Calculations on ClFLi₂ [P4/mmm] with DFT-r2SCAN yield a computed band gap of 7.3 eV.
Calculations on Cu₂HgSe₄Si [I4̄] with PBE+D3 yield an average volume per atom of 23 Å^3/atom.
Calculations on O₄PbSi [Pmn2₁] with DFT-PBEsol yield a theoretical density of 7.675 g/cm^3, an average nearest-neighbor distance of 1.892 Å, a length of lattice vector a of 3.024 Å, a b of 9.589 Å, a unit cell dimension c of 4.467 Å and an average nearest-neighbor distance at the 6-coordinate Pb site of 2.144 Å.
Calculations on GePb [F4̄3m] (-0.8% [111] uniaxial strain) with DFT (LDA) yield an average volume per atom of 31 Å^3/atom.
With DFT-r2SCAN, we obtain for CO₄Si [F222] (remark: doubtful) a hole effective mass (harmonic mean over directions) of 4.342 m_0.
With GLLB-SC, we obtain for O₈SiZr₃ [Pmmm] a computed lowest direct bandgap of 3.798 eV.
With DFT-PBEsol, we obtain for ordered In₀.₁₂₅Al₀.₈₇₅N [P3m1] (+1% isotropic strain within the (101̄0) plane) an electron band mass of 0.45 m_0.
With WC, we obtain for a 2D form of WS₂ (tungsten disulphide) (isotropic in-plane strain of +0.8%) (remark: without LO-TO splitting) a highest-frequency Γ mode without LO–TO splitting of 432 1/cm.
Calculations on FH₃HgMg [Amm2] with PBE+D3(BJ) yield an average volume per atom of 12 Å^3/atom.
With PET-OMat-S (machine-learned potential), we obtain for AlCoMoTi [Pmmm] (-1.5% isotropic strain within the (010) plane) a min. optical phonon freq. at Γ (imag. as negative) of 105.1 1/cm.
With DFT-PBEsol, we obtain for a sheet of WVS4 (+0.8% biaxial strain in its plane) a min. optical phonon freq. at Γ (imag. as negative) of 146.9 1/cm.
With DFT-PBE, we obtain for Cr₃Fe₂Si₃ [Ibam] a maximum spin magnetic moment on a single atom of 1.350 μ_B.